Computed values

Q: What does PW6B95-D3(BJ)//ωB97X-D3(BJ) give for the gas-phase ligand exchange MoO2(C2H5)Cl + Zn(C2H5)2 → MoO2(C2H5)2 + Zn(C2H5)Cl (remark: not checked against measurements)?
A: The ΔrH(298 K) is -28.0 kJ/mol.

Q: What does PW6B95-D3(BJ)//ωB97X-D3(BJ) give for the gas-phase protolysis of SiH2(N(CH3)2)(OH) with H2O to SiH(N(CH3)2)(OH)2 + H2?
A: The ΔrH(298 K) is -107.0 kJ/mol.

Task: estimate the ωB97M-V//ωB97X-D3(BJ) result for the gas-phase ligand exchange ScCp2Cl + Al(CH3)3 → Sc(CH3)CpCl + Al(CH3)2Cp (remark: not checked against measurements).
Answer: ΔrH(298 K) 143.7 kJ/mol, Gibbs free energy of reaction at 100 °C and 1 bar 136.2 kJ/mol, Gibbs free energy of reaction at 200 °C and 1 bar 134.3 kJ/mol, Gibbs free energy of reaction at 300 °C and 1 bar 132.4 kJ/mol and Gibbs free energy of reaction at 400 °C and 1 bar 130.5 kJ/mol

Q: What does PBE0-D3(BJ)//ωB97X-D3(BJ) give for the isolated-molecule (gas-phase) reaction Ti(N(CH3)2)4 + H2O2 → Ti(N(CH3)2)3(OOH) + HN(CH3)2 (remark: the same calculation in ωB97M-V missed its lab check on transition metals' reaction enthalpies)?
A: The ΔrH(298 K) is -65.6 kJ/mol.

Q: What does PW6B95-D3(BJ)//ωB97X-D3(BJ) give for the gas-phase abstraction SiH(N(CH3)2)3 + F → SiH(N(CH2)(CH3))(N(CH3)2)2 + HF?
A: The ΔrH(298 K) is -185.0 kJ/mol.

Q: What does PBE0-D3(BJ)//ωB97X-D3(BJ) give for the gas-phase formation of SiH3NHC(CH3)3 and HN(CH3)2 from SiH3N(CH3)2 and (CH3)3CNH2 by protonolysis?
A: The ΔrH(298 K) is 1.4 kJ/mol.

Task: estimate the PW6B95-D3(BJ)//ωB97X-D3(BJ) result for the homogeneous gas reaction in which InHF2 and SiH4 swap ligands to yield InH2F and SiH3F (remark: not checked against measurements).
Answer: ΔrH(298 K) -68.2 kJ/mol

Q: What does ωB97M-V//ωB97X-D3(BJ) give for the gas-phase ligand exchange TaI5 + Al(N(CH3)2)3 → Ta(N(CH3)2)I4 + Al(N(CH3)2)2I (remark: not checked against measurements)?
A: The ΔrH(298 K) is -90.0 kJ/mol, the Gibbs free energy of reaction at 100 °C and 1 bar is -101.6 kJ/mol, the Gibbs free energy of reaction at 200 °C and 1 bar is -104.6 kJ/mol, the Gibbs free energy of reaction at 300 °C and 1 bar is -107.6 kJ/mol and the Gibbs free energy of reaction at 400 °C and 1 bar is -110.6 kJ/mol.

Task: estimate the r2SCAN-D4//ωB97X-D3(BJ) result for the gas-phase formation of Ir(OOH)Cl2 and HCl from IrCl3 and H2O2 by protonolysis (remark: the same calculation in ωB97M-V missed its lab check on transition metals' reaction enthalpies; a ground state's spin is unsure; strong spin-orbit coupling is left out).
Answer: ΔrH(298 K) -1.2 kJ/mol

Q: What does r2SCAN-D4//ωB97X-D3(BJ) give for the homogeneous gas reaction in which SiBr(CH3)3 and Al(CH3)3 swap ligands to yield Si(CH3)4 and Al(CH3)2Br (remark: not checked against measurements)?
A: The ΔrH(298 K) is -63.9 kJ/mol.

Task: estimate the CCSD(T)//ωB97X-D3(BJ) result for the gas-phase ligand exchange SiH2(CH3)2 + AlH3 → SiH3CH3 + AlH2(CH3) (remark: not checked against measurements).
Answer: ΔrH(298 K) -1.3 kJ/mol

Q: What does ωB97M-V//ωB97X-D3(BJ) give for Al(N(CH3)2)3 + NH2 → Al(CH3NCH2)(N(CH3)2)2 + NH3 in the gas phase?
A: The ΔrH(298 K) is -70.3 kJ/mol, the Gibbs free energy of reaction at 100 °C and 1 bar is -77.9 kJ/mol, the Gibbs free energy of reaction at 200 °C and 1 bar is -80.2 kJ/mol, the Gibbs free energy of reaction at 300 °C and 1 bar is -82.5 kJ/mol and the Gibbs free energy of reaction at 400 °C and 1 bar is -84.9 kJ/mol.

Q: What does RPBE//PBE0-D3(BJ) give for the gas-phase reaction CH2CCHNH2 → CH2CCNH + H2 (remark: not checked against measurements)?
A: The ΔrH(298 K) is 104.4 kJ/mol.

Task: estimate the PW6B95-D3(BJ)//ωB97X-D3(BJ) result for the homogeneous gas reaction in which VOCl3 and AlH(CH3)2 swap ligands to yield VH(O)Cl2 and Al(CH3)2Cl (remark: not checked against measurements).
Answer: ΔrH(298 K) -38.5 kJ/mol

Task: estimate the ωB97M-V//ωB97X-D3(BJ) result for the gas-phase protolysis Rh(hfac)(CO)2 + (CH3)2NNH2 → Rh(CH3N(CH3)NH)(CO)2 + Hhfac (Hhfac: hexafluoroacetylacetone (enol), hfac: hexafluoroacetylacetonate) (remark: this method missed its lab check on transition metals' reaction enthalpies).
Answer: ΔrH(298 K) 73.8 kJ/mol, Gibbs free energy of reaction at 100 °C and 1 bar 67.5 kJ/mol, Gibbs free energy of reaction at 200 °C and 1 bar 65.8 kJ/mol, Gibbs free energy of reaction at 300 °C and 1 bar 64.0 kJ/mol and Gibbs free energy of reaction at 400 °C and 1 bar 62.1 kJ/mol

Task: estimate the ωB97M-V//ωB97X-D3(BJ) result for the homogeneous gas reaction RuF5 + CH3 → RuF4 + CH3F (abstraction route) (remark: this method missed its lab check on transition metals' reaction enthalpies).
Answer: ΔrH(298 K) -229.3 kJ/mol, Gibbs free energy of reaction at 100 °C and 1 bar -232.7 kJ/mol, Gibbs free energy of reaction at 200 °C and 1 bar -232.8 kJ/mol, Gibbs free energy of reaction at 300 °C and 1 bar -232.6 kJ/mol and Gibbs free energy of reaction at 400 °C and 1 bar -232.1 kJ/mol

Task: estimate the r2SCAN-D4//ωB97X-D3(BJ) result for the gas-phase protolysis Sc(acac)3 + HCl → Sc(acac)2Cl + Hacac (Hacac: acetylacetone (enol), acac: acetylacetonate) (remark: the same calculation in ωB97M-V missed its lab check on transition metals' reaction enthalpies).
Answer: ΔrH(298 K) 23.3 kJ/mol

Q: What does PBE0-D3(BJ)//ωB97X-D3(BJ) give for the gas-phase silylation Zn(C2H5)2 + Si2Cl6 → Zn(SiCl3)(C2H5) + SiCl3CH2CH3 (remark: not checked against measurements)?
A: The ΔrH(298 K) is -77.6 kJ/mol.

Q: What does PBE0-D3(BJ)//ωB97X-D3(BJ) give for the gas-phase ligand exchange WF6 + Ga(CH3)3 → W(CH3)F5 + Ga(CH3)2F (remark: not checked against measurements)?
A: The ΔrH(298 K) is 42.1 kJ/mol.

Task: estimate the ωB97M-V//ωB97X-D3(BJ) result for the gas-phase formation of GeH3OOH and H2 from GeH4 and H2O2 by protonolysis.
Answer: ΔrH(298 K) -12.0 kJ/mol, Gibbs free energy of reaction at 100 °C and 1 bar -7.6 kJ/mol, Gibbs free energy of reaction at 200 °C and 1 bar -7.0 kJ/mol, Gibbs free energy of reaction at 300 °C and 1 bar -6.7 kJ/mol and Gibbs free energy of reaction at 400 °C and 1 bar -6.8 kJ/mol

Q: What does ωB97M-V//ωB97X-D3(BJ) give for the homogeneous gas reaction in which MoH(O)2Cl and BH3 swap ligands to yield MoH2(O)2 and BH2Cl (remark: not checked against measurements)?
A: The ΔrH(298 K) is 47.2 kJ/mol, the Gibbs free energy of reaction at 100 °C and 1 bar is 44.8 kJ/mol, the Gibbs free energy of reaction at 200 °C and 1 bar is 44.3 kJ/mol, the Gibbs free energy of reaction at 300 °C and 1 bar is 43.9 kJ/mol and the Gibbs free energy of reaction at 400 °C and 1 bar is 43.5 kJ/mol.

Task: estimate the PBE0-D3(BJ)//ωB97X-D3(BJ) result for the gas-phase oxidative addition RhCp(CO) + H2S → RhHCp(SH)(CO) (remark: the same calculation in ωB97M-V missed its lab check on transition metals' reaction enthalpies).
Answer: ΔrH(298 K) -154.5 kJ/mol

Task: estimate the ωB97M-V//ωB97X-D3(BJ) result for ligand exchange between MoF5 and SiH3N(CH3)2 to give Mo(N(CH3)2)F4 and SiH3F in the gas phase (remark: not checked against measurements).
Answer: ΔrH(298 K) -127.5 kJ/mol, Gibbs free energy of reaction at 100 °C and 1 bar -117.0 kJ/mol, Gibbs free energy of reaction at 200 °C and 1 bar -114.2 kJ/mol, Gibbs free energy of reaction at 300 °C and 1 bar -111.5 kJ/mol and Gibbs free energy of reaction at 400 °C and 1 bar -108.8 kJ/mol

Q: What does ωB97M-V//ωB97X-D3(BJ) give for the gas-phase formation of AlH3 and C2H6 from AlH2(C2H5) and H2 by protonolysis?
A: The ΔrH(298 K) is -21.9 kJ/mol, the Gibbs free energy of reaction at 100 °C and 1 bar is -22.2 kJ/mol, the Gibbs free energy of reaction at 200 °C and 1 bar is -21.9 kJ/mol, the Gibbs free energy of reaction at 300 °C and 1 bar is -21.3 kJ/mol and the Gibbs free energy of reaction at 400 °C and 1 bar is -20.4 kJ/mol.